Simulation summary

crystal, system, theory, remark, ¹¹⁵In NMR quadrupolar coupling parameter C_Q [MHz]
underdense amorphous InGaZnO4 of density 5.24 g/cm³, "In atom (bonded to 5 O; 3.06 Å from the defect) at an O vacancy (charge 0; the missing O was bonded to 1 In, 1 Ga and 1 Zn; nearest metals Zn at 1.7 Å, In at 1.7 Å, Ga at 2.8 Å, In at 3.1 Å and Ga at 3.3 Å)", LAK on r²SCAN geometries, "such values missed their lab check, which had only other elements; a learned potential made the glass", 215